Zn5SbO7F (space group Cm) by HSE06 hybrid DFT → calculated min. direct gap 3.06 eV, density 6.05 g/cm3, E_hull (compound itself excluded from the hull) 13 meV per atom